We ran binary-encounter-Bethe (BEB) theory on G0W0 levels//ωB97X-D3(BJ) on gaseous GaMe2(OtBu) (name: (tert-butoxo)dimethylgallium) (remark: not checked against measurements) and found that its electron-impact TICS at 70 eV is 23.0 Å², its electron-impact TICS at 100 eV is 22.5 Å², its electron-impact TICS at 200 eV is 18.2 Å², its electron-impact TICS at 500 eV is 10.9 Å² and its electron-impact TICS at 1000 eV is 6.75 Å².
We ran binary-encounter-Bethe (BEB) theory on G0W0 levels//ωB97X-D3(BJ) on gaseous WF5 (name: tungsten pentafluoride) (remark: not checked against measurements) and found that its electron-impact TICS at 70 eV is 9.21 Å², its electron-impact TICS at 100 eV is 9.93 Å², its electron-impact TICS at 200 eV is 9.20 Å², its electron-impact TICS at 500 eV is 6.13 Å² and its electron-impact TICS at 1000 eV is 3.91 Å².
When gaseous GeCl4(PMe3) (name: tetrachloro(trimethylphosphine)germanium) is calculated with binary-encounter-Bethe (BEB) theory on G0W0 levels//ωB97X-D3(BJ) (remark: not checked against measurements), the electron-impact TICS at 70 eV is 30.5 Å², the electron-impact TICS at 100 eV is 29.0 Å², the electron-impact TICS at 200 eV is 22.1 Å², the electron-impact TICS at 500 eV is 12.6 Å² and the electron-impact TICS at 1000 eV is 7.51 Å².
We ran binary-encounter-Bethe (BEB) theory on G0W0 levels//ωB97X-D3(BJ) on gaseous IrCl(PF3) (name: chloro(trifluorophosphine)iridium) (remark: not checked against measurements) and found that its electron-impact TICS at 70 eV is 15.4 Å², its electron-impact TICS at 100 eV is 15.4 Å², its electron-impact TICS at 200 eV is 12.9 Å², its electron-impact TICS at 500 eV is 7.93 Å² and its electron-impact TICS at 1000 eV is 4.90 Å².
We ran binary-encounter-Bethe (BEB) theory on G0W0 levels//ωB97X-D3(BJ) on gaseous HfCl3(NEtMe) (name: trichloro(ethylmethylamido)hafnium) (remark: not checked against measurements) and found that its electron-impact TICS at 70 eV is 25.2 Å², its electron-impact TICS at 100 eV is 24.4 Å², its electron-impact TICS at 200 eV is 19.0 Å², its electron-impact TICS at 500 eV is 11.0 Å² and its electron-impact TICS at 1000 eV is 6.65 Å².
When gaseous CdMe2 (name: dimethylcadmium) is calculated with binary-encounter-Bethe (BEB) theory on G0W0 levels//ωB97X-D3(BJ) (remark: not checked against measurements), the electron-impact TICS at 70 eV is 11.6 Å², the electron-impact TICS at 100 eV is 11.3 Å², the electron-impact TICS at 200 eV is 9.16 Å², the electron-impact TICS at 500 eV is 5.53 Å² and the electron-impact TICS at 1000 eV is 3.40 Å².
We ran binary-encounter-Bethe (BEB) theory on G0W0 levels//ωB97X-D3(BJ) on gaseous Al(OMe)2 (name: dimethoxoaluminium) (remark: not checked against measurements) and found that its electron-impact TICS at 70 eV is 12.7 Å², its electron-impact TICS at 100 eV is 12.4 Å², its electron-impact TICS at 200 eV is 9.99 Å², its electron-impact TICS at 500 eV is 5.93 Å² and its electron-impact TICS at 1000 eV is 3.61 Å².
When gaseous AlHEt2 (name: diethylhydridoaluminium) is calculated with binary-encounter-Bethe (BEB) theory on G0W0 levels//ωB97X-D3(BJ) (remark: not checked against measurements), the electron-impact TICS at 70 eV is 16.2 Å², the electron-impact TICS at 100 eV is 15.4 Å², the electron-impact TICS at 200 eV is 11.8 Å², the electron-impact TICS at 500 eV is 6.73 Å² and the electron-impact TICS at 1000 eV is 4.03 Å².